Simulation summary

When an O atom (bonded to 1 In, 1 Ga and 2 Zn; to 2 In and 2 Zn without the defect; 2.28 Å from the defect) at an O vacancy holding one H (charge -1; as H on metal; the missing O was bonded to 2 Ga and 1 Zn; nearest metals Zn at 1.5 Å, Ga at 1.7 Å, Ga at 2.1 Å, In at 3.3 Å and In at 3.8 Å) in a-InGaZnO₄ at a low density of 5.24 g/cm³ is calculated with HSE06 on r²SCAN geometries (remark: such values missed their lab check; a learned potential made the glass; metals trap two of the electrons, and in HSE06 such forms are almost never as stable as charge +1; the sign means little, as η is near 1), the oxygen-17 quadrupolar coupling C_Q is 2.60 MHz.